Computed values

orthorhombic Pt3Ti2CuAl6 in Cmmm | PET-OMat-S (machine-learned potential) | polycrystalline shear modulus in the Voigt-Reuss-Hill approximation 51.88 GPa | modulus of elasticity (Hill average) 138.9 GPa | VRH Poisson's ratio 0.339 | longitudinal wave velocity of the polycrystalline aggregate 5.032 km/s | aggregate shear-wave velocity VS 2.483 km/s | Debye characteristic temperature from elastic data 337.2 K
monoclinic SrCuMnGe2 in C2 | PET-OMat-S (machine-learned potential) (remark: not the ground state) | polycrystalline shear modulus in the Voigt-Reuss-Hill approximation 37.33 GPa | modulus of elasticity (Hill average) 91.85 GPa | max. Γ phonon freq. (computed cell) 232.0 cm^-1 | total energy with respect to the I-4m2-ordered phase 21.18 meV per atom | VRH Poisson's ratio 0.230 | longitudinal wave velocity of the polycrystalline aggregate 4.206 km/s
tetragonal Ir8CuAg in P4/m | MACE-MPA-0 (machine-learned potential) | polycrystalline shear modulus in the Voigt-Reuss-Hill approximation 133.7 GPa | modulus of elasticity (Hill average) 351.9 GPa | elastic stiffness c11 474.0 GPa | elastic stiffness c12 233.4 GPa | elastic stiffness c13 250.4 GPa | elastic stiffness c33 455.6 GPa
tetragonal MnFeIr2Co2In2 in P-4m2 | PET-OMat-S (machine-learned potential) | polycrystalline shear modulus in the Voigt-Reuss-Hill approximation 49.22 GPa | modulus of elasticity (Hill average) 134.1 GPa | elastic stiffness c11 253.7 GPa | elastic stiffness c12 85.81 GPa | elastic stiffness c13 147.4 GPa | elastic stiffness c33 191.6 GPa
rhombohedral ordered In0.625Ga0.375Sb0.5As0.5 in R3m | PET-MAD-S 1.6 (machine-learned potential) | polycrystalline shear modulus in the Voigt-Reuss-Hill approximation 25.11 GPa | modulus of elasticity (Hill average) 64.43 GPa | elastic stiffness c11 84.26 GPa | elastic stiffness c12 31.18 GPa | elastic stiffness c13 28.64 GPa | elastic stiffness c33 101.4 GPa
tetragonal LiCd2AlTe4 in I-42m | MACE-MPA-0+D3(BJ) (machine-learned potential) | polycrystalline shear modulus in the Voigt-Reuss-Hill approximation 11.70 GPa | modulus of elasticity (Hill average) 31.46 GPa | elastic stiffness c11 41.84 GPa | elastic stiffness c12 27.55 GPa | elastic stiffness c13 30.73 GPa | elastic stiffness c33 43.03 GPa
cubic Mo2CrMn in Fm-3m | HSE (remark: doubtful) | polycrystalline shear modulus in the Voigt-Reuss-Hill approximation 137.1 GPa | VRH Poisson's ratio 0.293 | longitudinal wave velocity of the polycrystalline aggregate 7.055 km/s | aggregate shear-wave velocity VS 3.817 km/s | Debye characteristic temperature from elastic data 536.9 K
joséite-B (Bi4Te2S) | r2SCAN+D3(BJ) | polycrystalline shear modulus in the Voigt-Reuss-Hill approximation 17.83 GPa | modulus of elasticity (Hill average) 45.29 GPa | elastic stiffness c11 76.49 GPa | elastic stiffness c12 23.32 GPa | elastic stiffness c13 24.48 GPa | elastic stiffness c33 30.13 GPa
rhombohedral Sn3NO4F3 in R3 | SevenNet-l3i5 (machine-learned potential) | polycrystalline shear modulus in the Voigt-Reuss-Hill approximation 3.05 GPa | modulus of elasticity (Hill average) 8.32 GPa | elastic stiffness c11 12.56 GPa | elastic stiffness c12 10.50 GPa | elastic stiffness c13 2.97 GPa | elastic stiffness c33 34.71 GPa
tetragonal Ag8Cd in I4/mmm | MACE-MPA-0 (machine-learned potential) | polycrystalline shear modulus in the Voigt-Reuss-Hill approximation 24.48 GPa | modulus of elasticity (Hill average) 66.50 GPa | elastic stiffness c11 121.7 GPa | elastic stiffness c12 42.67 GPa | elastic stiffness c13 69.95 GPa | elastic stiffness c33 94.23 GPa
tetragonal WRu5Al4 in P4/mmm | PET-OMat-S (machine-learned potential) | polycrystalline shear modulus in the Voigt-Reuss-Hill approximation 94.25 GPa | modulus of elasticity (Hill average) 245.5 GPa | elastic stiffness c11 288.7 GPa | elastic stiffness c12 142.5 GPa | elastic stiffness c13 176.5 GPa | elastic stiffness c33 302.1 GPa
rhombohedral SrIn2O4 in R-3m, on the lattice of SrBi2O4 | r2SCAN+D3(BJ) (remark: doubtful: a control may not isolate what it is meant to, or may not be quite as described) | polycrystalline shear modulus in the Voigt-Reuss-Hill approximation 28.97 GPa | modulus of elasticity (Hill average) 67.84 GPa | elastic stiffness c11 56.34 GPa | elastic stiffness c12 6.16 GPa | elastic stiffness c13 21.36 GPa | elastic stiffness c33 133.8 GPa
In3Al2P5 in R3m | PET-OMat-S (machine-learned potential) | polycrystalline shear modulus in the Voigt-Reuss-Hill approximation 35.74 GPa | modulus of elasticity (Hill average) 91.06 GPa | elastic stiffness c11 120.1 GPa | elastic stiffness c12 43.86 GPa | elastic stiffness c13 35.72 GPa | elastic stiffness c33 133.5 GPa
Sn2HgSeTe2 in I4/mmm | SevenNet-l3i5 (machine-learned potential) | polycrystalline shear modulus in the Voigt-Reuss-Hill approximation 11.27 GPa | modulus of elasticity (Hill average) 29.15 GPa | elastic stiffness c11 44.08 GPa | elastic stiffness c12 23.33 GPa | elastic stiffness c13 -1.40 GPa | elastic stiffness c33 83.34 GPa
Co2AgCu2 in R-3m | EAM (force field) | polycrystalline shear modulus in the Voigt-Reuss-Hill approximation 40.43 GPa | modulus of elasticity (Hill average) 110.5 GPa | elastic stiffness c11 202.0 GPa | elastic stiffness c12 106.1 GPa | elastic stiffness c13 95.87 GPa | elastic stiffness c33 241.8 GPa
trigonal Ca2ZnO3 in P-3m1 | SevenNet-0+D3(BJ) (machine-learned potential) | polycrystalline shear modulus in the Voigt-Reuss-Hill approximation 37.28 GPa | modulus of elasticity (Hill average) 101.8 GPa | elastic stiffness c11 187.5 GPa | elastic stiffness c12 110.1 GPa | elastic stiffness c13 81.75 GPa | elastic stiffness c33 210.9 GPa
orthorhombic NiPtAgCuAl4 in Pmm2 | SevenNet-l3i5 (machine-learned potential) | polycrystalline shear modulus in the Voigt-Reuss-Hill approximation 14.81 GPa | modulus of elasticity (Hill average) 42.60 GPa | VRH Poisson's ratio 0.438 | longitudinal wave velocity of the polycrystalline aggregate 4.205 km/s | aggregate shear-wave velocity VS 1.395 km/s | Debye characteristic temperature from elastic data 193.6 K
LaPtSbO6 in P312 | SevenNet-l3i5 (machine-learned potential) | polycrystalline shear modulus in the Voigt-Reuss-Hill approximation 43.71 GPa | modulus of elasticity (Hill average) 118.3 GPa | elastic stiffness c11 210.8 GPa | elastic stiffness c12 126.2 GPa | elastic stiffness c13 100.5 GPa | elastic stiffness c33 160.1 GPa
rhombohedral NaSc2NbO6 in R3 | MACE-MPA-0 (machine-learned potential) | polycrystalline shear modulus in the Voigt-Reuss-Hill approximation 57.22 GPa | modulus of elasticity (Hill average) 147.3 GPa | elastic stiffness c11 215.5 GPa | elastic stiffness c12 99.45 GPa | elastic stiffness c13 57.39 GPa | elastic stiffness c33 187.9 GPa
Sc5Ga3N8 in Cmmm | PET-OMat-S (machine-learned potential) | polycrystalline shear modulus in the Voigt-Reuss-Hill approximation 124.6 GPa | modulus of elasticity (Hill average) 306.8 GPa | total energy with respect to the P2/m-ordered phase 12.83 meV per atom | VRH Poisson's ratio 0.231 | longitudinal wave velocity of the polycrystalline aggregate 8.322 km/s | aggregate shear-wave velocity VS 4.921 km/s
tetragonal ZrMo7 in P4/mmm | EAM (force field) | polycrystalline shear modulus in the Voigt-Reuss-Hill approximation 110.1 GPa | modulus of elasticity (Hill average) 288.7 GPa | elastic stiffness c11 406.5 GPa | elastic stiffness c12 188.7 GPa | elastic stiffness c13 177.9 GPa | elastic stiffness c33 392.7 GPa
tetragonal FeCo5Cd2 in I4/mmm | MACE-MPA-0 (machine-learned potential) | polycrystalline shear modulus in the Voigt-Reuss-Hill approximation 58.83 GPa | modulus of elasticity (Hill average) 155.9 GPa | elastic stiffness c11 250.0 GPa | elastic stiffness c12 74.00 GPa | elastic stiffness c13 133.0 GPa | elastic stiffness c33 162.5 GPa
trigonal TaTi7N4 in P3m1 | MACE-MPA-0 (machine-learned potential) | polycrystalline shear modulus in the Voigt-Reuss-Hill approximation 69.94 GPa | modulus of elasticity (Hill average) 186.7 GPa | elastic stiffness c11 364.0 GPa | elastic stiffness c12 98.94 GPa | elastic stiffness c13 97.90 GPa | elastic stiffness c33 380.8 GPa
In3Al5As3Sb5 in R3m | GGA-PBEsol | polycrystalline shear modulus in the Voigt-Reuss-Hill approximation 26.09 GPa | modulus of elasticity (Hill average) 67.29 GPa | elastic stiffness c11 90.89 GPa | elastic stiffness c12 37.33 GPa | elastic stiffness c13 30.18 GPa | elastic stiffness c33 103.2 GPa
TiBi2FeO6 in R-3 | PET-OMat-S (machine-learned potential) | polycrystalline shear modulus in the Voigt-Reuss-Hill approximation 41.83 GPa | modulus of elasticity (Hill average) 110.1 GPa | elastic stiffness c11 170.8 GPa | elastic stiffness c12 100.7 GPa | elastic stiffness c13 52.11 GPa | elastic stiffness c33 157.1 GPa
tetragonal Pt4Ni4Ga in I4/mmm | MACE-MPA-0 (machine-learned potential) | polycrystalline shear modulus in the Voigt-Reuss-Hill approximation 80.77 GPa | modulus of elasticity (Hill average) 215.7 GPa | elastic stiffness c11 328.7 GPa | elastic stiffness c12 141.3 GPa | elastic stiffness c13 181.6 GPa | elastic stiffness c33 296.6 GPa
triclinic Mo2VTe4 in P-1 | PET-OMat-S (machine-learned potential) | polycrystalline shear modulus in the Voigt-Reuss-Hill approximation 41.64 GPa | modulus of elasticity (Hill average) 95.27 GPa | max. Γ phonon freq. (computed cell) 260.7 cm^-1 | VRH Poisson's ratio 0.144 | longitudinal wave velocity of the polycrystalline aggregate 3.559 km/s | aggregate shear-wave velocity VS 2.295 km/s
Ni2AuIn in P4/mmm | PET-OMat-S (machine-learned potential) | polycrystalline shear modulus in the Voigt-Reuss-Hill approximation 54.95 GPa | modulus of elasticity (Hill average) 146.1 GPa | elastic stiffness c11 213.4 GPa | elastic stiffness c12 96.17 GPa | elastic stiffness c13 123.0 GPa | elastic stiffness c33 173.6 GPa
monoclinic CdPb2Sn3Te5Se in Cm | PET-MAD-S 1.6 (machine-learned potential) | polycrystalline shear modulus in the Voigt-Reuss-Hill approximation 14.28 GPa | modulus of elasticity (Hill average) 36.52 GPa | VRH Poisson's ratio 0.279 | longitudinal wave velocity of the polycrystalline aggregate 2.607 km/s | aggregate shear-wave velocity VS 1.444 km/s | Debye characteristic temperature from elastic data 150.3 K
monoclinic Lu2AlNbO7 in Cm | GGA-PBEsol | polycrystalline shear modulus in the Voigt-Reuss-Hill approximation 45.96 GPa | modulus of elasticity (Hill average) 123.1 GPa | VRH Poisson's ratio 0.339 | longitudinal wave velocity of the polycrystalline aggregate 5.498 km/s | aggregate shear-wave velocity VS 2.714 km/s
K2HfPoO6 in Fm-3m | PET-MAD-S 1.6 (machine-learned potential) | polycrystalline shear modulus in the Voigt-Reuss-Hill approximation 103.5 GPa | modulus of elasticity (Hill average) 254.7 GPa | elastic stiffness c11 368.4 GPa | elastic stiffness c12 52.53 GPa | elastic stiffness c44 77.45 GPa | VRH Poisson's ratio 0.231
trigonal Ga4AlBAs6 in P3m1 | GGA-PBEsol | polycrystalline shear modulus in the Voigt-Reuss-Hill approximation 44.76 GPa | modulus of elasticity (Hill average) 112.1 GPa | elastic stiffness c11 136.3 GPa | elastic stiffness c12 46.12 GPa | elastic stiffness c13 37.39 GPa | elastic stiffness c33 164.1 GPa